Calculated properties

Crystal  Symmetry  Functional  Elongation of the equilibrium crystal shape  Particle flatness (Wulff model)  Proportion of the equilibrium particle surface occupied by the dominant facet type [%]  Area-weighted mean surface energy from the Wulff construction [J m⁻²]  E_form (5 nm NP) [eV per atom]  Sphericity of the equilibrium crystal shape
NiZnGa4  I4/mcm  r2SCAN+rVV10  1.03  1  25  1.14  -0.030  0.97